Compound, Space group, Method, Mean atomic volume [Å^3/atom]
tetragonal Y3RhZn2, "P4/mmm, no. 123", vdW-DF3-opt1, 21.0